Al<sub>7</sub>MnZr<sub>4</sub> in No. 38 | PBEsol | magnetic moment 0.2 μB per atom
pyrite-type Bi<sub>2</sub>Pt in No. 205 | r2SCAN+SOC | DOS within ~0.4 eV of E<sub>F</sub> 0.329 states/eV per atom
GeSSe in No. 156, two-dimensional crystal, 3 layers thick | PBE+D3(BJ) (remark: doubtful) | electron work function 5.6 eV
rubidium potassium cadmium chloride (RbKCd2Cl6) in #123 | RPBE (remark: doubtful: it includes the strain energy of another functional's geometry) | energy relative to the composition-weighted average of RbCdCl<sub>3</sub> and KCdCl<sub>3</sub> in their Pm-3m forms 0.030 meV per atom
BaF<sub>2</sub>I<sub>2</sub>Sr(010) in No. 11, 4.6-Å-thick slab | PBEsol | electron affinity 1.9 eV
ordered In<sub>0.5</sub>Al<sub>1.5</sub>O<sub>3</sub> in No. 146, V<sub>Al</sub><sup>0</sup> defect (site 3 of 3), 40-atom simulation cell | PBEsol | mean outward relaxation of the nearest neighbours around the defect 0.175 Å | max. displacement of host atoms 0.200 Å
CaCuP(11-20) in No. 194, 8.0-Å-thick slab | r²SCAN | VBM depth below vacuum 3.7 eV
Si3CGe2 in I-4m2, P substituting for C, 1 in 5 | PBE+D3(BJ) | DOS within ~0.4 eV of E<sub>F</sub> 0.141 states/eV per atom